Calculated properties

Within PET-OMat-S (machine-learned potential), AgSnCrSe₃ [#63] is found to have a shear modulus (Hill average) of 15.56 GPa, a Young's modulus (Hill average) of 41.57 GPa, a Poisson's ratio (Hill average) of 0.336, a longitudinal speed of sound in a polycrystal of 3.276 km/s, a transverse speed of sound in a polycrystal of 1.630 km/s and an elastic Debye temperature of 187.9 K.

ordered Sn₀.₂₅Ge₀.₇₅(110) surface [#122] (10.4-Å-thick slab passivated with hydrogen) was studied in r²SCAN, where its computed smallest direct gap equals 1.115 eV.

Within GGA-PBEsol, the (100) surface of SrPdAl3 [I4mm] (10.8 Å film) is found to have a work function of 3.80 eV.

Cu substituting for Co in MgLaCoAl2 [P4/mmm] (1 in 8) was studied in HSE06, where its density of states within about 0.4 eV of the Fermi level equals 0.317 states/eV per atom.

CrMnCoSi(110) surface [#216] (t_film = 5.9 Å) was studied in r²SCAN, where its net moment equals 2.01 μB per atom.

Within GGA-PBEsol, HfTi3N4 [Pmmm] is found to have a volume of 9.9 Å³ per atom.

Within HSE06, Cu₃AsS₄ [#215] is found to have a density of states within about 0.4 eV of the Fermi level of 0.148 states/eV per atom.

Within PBEsol+DMFT, strontium incorporated on the rubidium sublattice (12-fold site) in Rb₃CrH₆ [#225] (substituted fraction x = 1/12) is found to have a largest lasting moment of a d shell in the paramagnet of 3.300 μB and a largest instantaneous moment of a d shell of 3.486 μB.

P substituting for S (4-fold site) in TiVS3 [P21/m] (1 in 18) was studied in GGA-PBEsol (remark: doubtful: it relaxed to a cell whose proportions differ from the given one's by over 8%), where its density of states within about 0.4 eV of the Fermi level equals 0.594 states/eV per atom.

Tellurium incorporated on the aluminum sublattice in Rh2O3(II)-type Al₂O₃ (Te doping level: 12.5%) was studied in GGA-PBEsol (remark: doubtful), where its net spin moment of the cell equals 0.120 μB and its largest spin moment on one atom equals 0.024 μB.

Within HSE06, PbSnS₂(010) surface [#12] (t_film = 12.3 Å) (remark: doubtful: the cells may differ in a second way, such as a distortion that only some of them made, so their differences needn't come from the stated change) is found to have an ionization potential of 4.74 eV.

Ni₃Sn₂Sb(100) surface [#63] (t_film = 17.7 Å) was studied in r²SCAN, where its density of states within about 0.2 eV of the Fermi level equals 0.520 states/eV per atom.